Simulation summary

1. alpha-quartz SiO2, K_{i}-C_{Si} associate, q = +1, point group C1: PBEsol at r2SCAN's lattice (remark: may depend on the cell's size and k-points) mean distance from C to 2 O neighbours (for the defect's C) 1.363 Å
2. baddeleyite-type HfO2, V_{O}-C_{O} associate, C1-symmetry pair on oxygen sites with coordination numbers 4 and 3, Q = +4 e: PBEsol at r2SCAN's lattice mean distance from C to 2 O neighbours (for the defect's C) 1.490 Å